Simulation summary

* Ga6PAs5 (010) in Cm, 6.0 Å thick film: DFT (PBEsol) calculated band gap 0.19 eV